First-principles data

Calculations on the recoil ejection of S from the surface of clean Mo(100) + 7.6 S/nm² (kick along the outward normal to the S atom, which has 5 S-Mo bonds to the surface and is outermost, 0.79 nm² cell at 0 K, one trajectory after a recoil of 5.938 eV) with r2SCAN molecular dynamics yield a surface-normal KE of S (t = 9 fs) of 5.15 eV, a surface-normal KE of S (t = 19.42 fs) of 3.52 eV, a surface-normal KE of S (t = 32.62 fs) of 1.94 eV, a surface-normal KE of S (t = 47.56 fs) of 1.07 eV, a surface-normal KE of S (t = 71.45 fs) of 0.61 eV and a surface-normal KE of S (t = 101.17 fs) of 0.40 eV.